ZrSn₂S₅Se (P3m1), fixed TiSn₂S₅Se cell
functional: rVV10
lowest q = 0 optical phonon frequency ν_opt (minus sign if imaginary): 25.64 cm-1

Nb2IrCo5 (Amm2)
functional: DFT-PBEsol
lowest q = 0 optical phonon frequency ν_opt (minus sign if imaginary): 121.9 cm-1
e-ph coupling constant: 0.221
electron mean free path at 300 K: 8.453 nm

Sc₂InAl₃N₆ (P3m1)
functional: DFT-r2SCAN
lowest q = 0 optical phonon frequency ν_opt (minus sign if imaginary): 95.89 cm-1
average κ_L at 300 K: 9.482 W/m-K
phonon thermal conductivity perpendicular to the c-axis at 300 K: 10.84 W/m-K
mean κ_lat of the monoisotopic crystal at T = 300 K: 9.488 W/m-K

Ba₃Sb₂O₈ (R3̄m), (0001) plane strained biaxially by +2.4%, remaining dimensions unchanged
functional: PET-OMat-S (machine-learned potential)
lowest q = 0 optical phonon frequency ν_opt (minus sign if imaginary): -74.34 cm-1